First-principles data

MgZnO2 (magnesium zinc oxide) [P3m1, no. 156]; HSE06 with spin-orbit coupling where it matters, at 300 K; n-type DOS effective mass m_d* at the HSE06 level 0.31 m0
Ni5ZrO4(BO3)2 [Pnma, no. 62]; r2SCAN+U; net magnetic moment μ 0.0 μB per atom